Compound; Space group; Theory; Result; experimental value
CoSnF6·6H2O; P-1; r2SCAN+U+rVV10; hole mass (at 8° from a) 27 m_e; -
Ca2ZnSb2; P21/c; r2SCAN+rVV10; "hole mass (along c) 0.27 m_e; hole mass (along b) 0.39 m_e; hole mass (along a) 0.47 m_e"; -
La2O2Se (lanthanum oxyselenide); P6_3/mmc; r2SCAN meta-GGA; "hole mass (in the ab plane) 1.1 m_e; hole mass (along c) 3.5 m_e"; -
InSe; C2/m; r2SCAN+rVV10; "hole mass (at 16° from the normal to the bc plane) 0.16 m_e; hole mass (along b) 2.8 m_e; hole mass (at 16° from c) 3.1 m_e"; InSe (γ, R3m): hole mass 0.73 m_e (in the basal plane, photoluminescence)
C8H12Br4; P2_1/c; r2SCAN+rVV10; "hole mass (at 13° from the normal to the ab plane) 1.6 m_e; hole mass (along b) 4.5 m_e; hole mass (at 13° from a) 7.3 m_e"; -
C14H11Br2Cu2N5; P-1; r2SCAN+rVV10; "hole mass (at 14° from b) 25 m_e; hole mass (at 11° from [10−1]) 35 m_e"; -
TlAgSeCl6; P312; r2SCAN+rVV10; "hole mass (in the ab plane) 2.8 m_e; hole mass (along c) 1.7 m_e"; -
SrCu2(TeO3)2Cl2; P2_1; r2SCAN meta-GGA; "hole mass (along b) 5.6 m_e; hole mass (at 4° from the normal to the bc plane) 7.3 m_e; hole mass (at 4° from c) 34 m_e"; -